compound & space group & method & highest polar longitudinal optical phonon frequency [1/cm] \\
\hline
orthorhombic Tl$_2$PbCu(NO$_2$)$_6$ & Fmmm, no. 69 & r²SCAN and HSE06 & 1386 \\
trigonal W$_2$MoTe$_4$Se$_2$ & P3m1, no. 156 & r²SCAN and r²SCAN+rVV10 & 296 \\
monoclinic Ga$_2$Te$_2$Se & Cc, no. 9 & r²SCAN and r²SCAN+rVV10 & 280 \\
GaMo4Te4Se4 & F-43m & r²SCAN and PBEsol+U & 323 \\
orthorhombic Ba$_3$ThSe$_7$ & Imm2, no. 44 & r²SCAN and r²SCAN+rVV10 & 275 \\
hexagonal Nd$_3$NiAlS$_7$ & P6$_3$, no. 173 & r²SCAN and HSE06 & 495 \\
monoclinic CuP$_2$O$_6$ & C2/c, no. 15 & r²SCAN and HSE06 & 1368 \\
LiSi2B & P42/nmc & DFT (r2SCAN) & 692 \\